Formula & System & Method & net atomic charge of titanium in the Hirshfeld scheme [e] & Hirshfeld charge on the benzyl ligand [e] & Hirshfeld atomic charge of each Cl [e] \\
\hline
gaseous Ti(CH2Ph)Cl3 & name: (benzyl)trichlorotitanium & ωB97X-D3(BJ) & 0.43 & 0.01 & -0.15 \\